DFT results

Crystal	Symmetry	Case	Theory	Shortest Mo–Te separation, defect charge -1 [angstrom]	Magnitude of the Mo displacement from its lattice site for defect charge -1 [angstrom]
zinc-blende CdTe	F-43m	Mo on Cd's site	DD-RSH-CAM	2.80	0.05